DFT results

Crystal, System, Functional, Remark, Result
a 4-atom Ta cluster on bare β-Si3N4(0001), "lowest form found, unreacted with the surface", r2SCAN+rVV10, "this method missed its lab check; an atom lies within the surface; the intact adatom is only metastable; rests on an intact structure that is metastable against reacting with the surface; the surface is metastable, as it has a lower form", E_b = [n E_adatom/slab − E_cluster/slab − (n − 1) E_slab]/n -0.68 eV; ΔE for detaching one adatom to infinite separation on the surface -0.72 eV
"Nb_3 on H-terminated Si(100)-(2×1), one H per dimer atom", "lowest-energy isomer located, incl. any surface reaction", DFT-PBEsol, "the same calculation in r2SCAN+rVV10 missed its lab check; an atom lies within the surface; includes the cost of raising sunken adatoms to the surface; it reacts with the surface, and a lower structure may well be missing", E_b = [n E_adatom/slab − E_cluster/slab − (n − 1) E_slab]/n 1.04 eV